First-principles data

The recoil ejection of GaCl from the surface of a-InGaZnO$_{4}$, initially bare, after adding HCl at 7.7 nm⁻² (kick along the outward normal to the group GaCl as a whole with ligands that it shared with its neighbours, which has 3 Ga-O, 1 Ga-Cl and 1 Cl-Zn bonds to the surface and whose Ga lies 4.11 Å below the highest atom, 1.16 nm² cell at 0 K, one trajectory after a recoil of 12.54 eV, the departing fragment being the kicked atoms with any ligands that hung on them, less any that have broken away) was studied in r²SCAN molecular dynamics (remark: may be off, as the trajectory didn't conserve energy well; a learned potential made the glass), where its magnetic moment within the departing fragment's atomic spheres (at 380.26 fs) equals 0.00 μB and its magnetic moment within the departing fragment's atomic spheres (at 441.58 fs) equals 0.00 μB.
Within r²SCAN molecular dynamics, the recoil ejection of TiF from the surface of fluorinated anatase TiO2(001), with 4.7 terminal F per nm² (kick along the outward normal to the group TiF as a whole, which has 4 Ti-O bonds to the surface and whose Ti lies 1.45 Å below the highest atom, 1.28 nm² cell at 0 K, one trajectory after a recoil of 15.42 eV, the departing fragment being the kicked atoms with any ligands that hung on them, less any that have broken away) is found to have a magnetic moment within the departing fragment's atomic spheres (at 8.05 fs) of 0.00 μB, a magnetic moment within the departing fragment's atomic spheres (at 16.15 fs) of 0.00 μB, a magnetic moment within the departing fragment's atomic spheres (at 26 fs) of 0.00 μB, a magnetic moment within the departing fragment's atomic spheres (at 37.24 fs) of 0.00 μB, a magnetic moment within the departing fragment's atomic spheres (at 53.52 fs) of 0.00 μB and a magnetic moment within the departing fragment's atomic spheres (at 74.21 fs) of 0.00 μB.